Calculated properties

formula  symmetry  case  theory  remark  result
gaseous InMe2(NEtMe)  -  name: (ethylmethylamido)dimethylindium  binary-encounter-Bethe (BEB) theory on G0W0 levels//ωB97X-D3(BJ)  not checked against measurements  electron-impact ionization rate coefficient (Maxwellian electrons, kT = 2 eV) 8.7e-16 m³/s; electron-impact ionization rate coefficient (Maxwellian electrons, kT = 3 eV) 5.8e-15 m³/s; electron-impact ionization rate coefficient (Maxwellian electrons, kT = 5 eV) 3.4e-14 m³/s; electron-impact ionization rate coefficient (Maxwellian electrons, kT = 10 eV) 1.7e-13 m³/s
2H-AlN  -  vacancy-Ge pair (V_Al–Ge_Al), charge -1, spin 1/2, about Cs symmetry, nucleus: N with 3 Al at 1.87 Å, with the most spin  r2SCAN on HSE06 geometries  in a test radical the isotropic part was over 25% off the all-electron value  isotropic ¹⁴N hyperfine coupling a 47.8 MHz; axial ¹⁴N hyperfine coupling b (A∥ = a + 2b) 34.2 MHz
GaAs(110) whose top Ga and As atoms carry one OH and one H respectively  -  etch step *AsH + HI(g) → I (on 1 Ga) + *AsH-H (HI splitting its H-I bond), simulation cell with a 1.35 nm² cross-section parallel to the surface  r2SCAN+rVV10  the saddle covers only a later part of the step; the surface is metastable, as it has a lower form  Bader charge of the reacting Ga atom at the transition state 0.76 e; Bader charge of the reacting As atom at the transition state -0.17 e; Bader charge of the reacting I atom at the transition state 0.08 e; Bader charge of the reacting H atom at the transition state -0.06 e
a-In–Ga–Zn–O with cation ratio In:Ga:Zn = 1:1:2  -  Zn atom (bonded to 4 O; 3.72 Å from the defect) at interstitial H (charge +1; as a hydroxyl; nearest metals Ga at 2.4 Å, Zn at 2.5 Å, Ga at 2.7 Å, Zn at 2.8 Å and In at 2.9 Å)  HSE06 on r2SCAN geometries  such values missed their lab check; a learned potential made the glass  quadrupole coupling C_Q of ⁶⁷Zn 22.6 MHz
Mo3Al  No. 223  vanadium dopant on an Al site  PBEsol on r2SCAN geometries  not checked against measurements  solution energy (against bulk V and bulk Al) 1.16 eV
Ru_Al substitutional defect in the Σ11(113)[1-10] STGB of AuCu3-type Al3Sc  -  solute at the Al site with the most free volume, 1 atom per 1.11 nm²  r²SCAN  not checked against measurements  segregation energy from a substitutional site in bulk Al3Sc (negative if bound) 0.08 eV
W-site Ni paired with a neighbouring S vacancy in free-standing ML 2H-WS2  -  -  HSE  -  most stable charge with Fermi level in mid gap 0.00 e; highest stable charge 1 e; lowest stable charge -1 e
amorphous In-Ga-Zn oxide (In:Ga:Zn = 1:3:2)  -  In atom (bonded to 5 O at 2.05 to 2.34 Å), defect-free, quenched sample 6  r2SCAN with semicore states  such values missed their lab check, which had only other elements; a learned potential made the glass  quadrupole coupling C_Q of ¹¹⁵In -265 MHz
AP-bilayer InTe of the GaSe type in AbbA CbbC stacking  -  sites labeled bottom to top, uppercase for anions and lowercase for cations  LDA  not checked against measurements  valence band maximum relative to the vacuum above -5.111 eV; conduction band minimum relative to the vacuum above -4.166 eV
F/Mo(100) at a coverage of 1.3 atoms/nm²  -  recoil ejection of F from the surface, T = 0 K, cell area A = 0.79 nm², outward recoil ⊥ surface, outermost F bound to 2 substrate Mo atoms  r2SCAN molecular dynamics  not checked against measurements; the fragment may still share charge with the slab where its flight was stopped  outward kinetic energy left to the F once it has escaped (estimated after a recoil of 5.767 eV) 0.15 eV
dissociation of adsorbed CH2CHCH into CHCHCH* and H* on Al-terminated Ni2Al3(10-11)  -  -  r2SCAN+rVV10//rev-vdW-DF2  not checked against measurements  reaction energy (each species adsorbed separately) -0.31 eV
decomposition of surface-bound SiBrI to surface-bound SiBr and I on Si-terminated ZrSi2(021) (c < a < b)  -  -  rev-vdW-DF2  -  Si-I distance in the transition state (breaking bond) 3.00 Å; magnitude of the transition state's imaginary frequency (rigid slab) 51 cm-1; net Bader charge on the adsorbate in the transition state -0.54 e; zero-point correction to the forward barrier -0.01 eV
the gas-phase ligand exchange SiH(CH3)2(N(CH3)2) + BH3 → SiH2(CH3)(N(CH3)2) + BH2CH3  -  -  transition-state theory with Eckart tunneling on PW6B95-D3(BJ)//ωB97X-D3(BJ)  not checked against measurements; the pair may be trapped as a complex  log10 of the rate constant in cm³ molecule⁻¹ s⁻¹ (100 °C, high-pressure limit) -18.4; log10 of the rate constant in cm³ molecule⁻¹ s⁻¹ (200 °C, high-pressure limit) -17.5; log10 of the rate constant in cm³ molecule⁻¹ s⁻¹ (300 °C, high-pressure limit) -16.9; log10 of the rate constant in cm³ molecule⁻¹ s⁻¹ (400 °C, high-pressure limit) -16.5
baddeleyite (ZrO2)  -  Ge-Ga pair (Ge_Zr–Ga_Zr), charge 0, spin 1/2, about C1 symmetry, nucleus: Zr with 7 O at 2.02 to 2.37 Å, 2.37 Å from the atom with the most spin  HSE  a lower, rearranged state exists; the isotropic part lacks core polarization  axial ⁹¹Zr hyperfine coupling b (A∥ = a + 2b) -2.25 MHz
rutile TiO2  No. 136  Fe dopant on a Ti site, net magnetization 4 μB (q = +2), 3 μB (q = +1)  HISS  one charge is never the lowest (negative U); the spin is unsure; a lower electronic state was found; depends on the cell's size; such values missed their lab check  relaxation energy (charge +2, from the geometry of charge +1) 1.13 eV; Huang Rhys factor (charge +2, from the geometry of charge +1) 27; effective phonon energy (charge +2, along the +2/+1 configuration coordinate) 36 meV; relaxation energy (charge +1, from the geometry of charge +2) 1.18 eV; Huang Rhys factor (charge +1, from the geometry of charge +2) 29; effective phonon energy (charge +1, along the +2/+1 configuration coordinate) 36 meV
clean w-ZnO(10-10)  -  reaction SiH3* → SiH2* + H* (further dissociation; following SiH3(NiPr2) → SiH3* + NiPr2*; the grafted Si is bonded to one O of the surface), cell cross-section 1.34 nm² parallel to the surface  transition-state theory on HSE06-D3(BJ)//r2SCAN+rVV10  not checked against measurements  log10 of the rate constant of crossing the barrier in s⁻¹ (100 °C) 10.9; log10 of the rate constant of crossing the barrier in s⁻¹ (200 °C) 11.1; log10 of the rate constant of crossing the barrier in s⁻¹ (300 °C) 11.2; log10 of the rate constant of crossing the barrier in s⁻¹ (400 °C) 11.3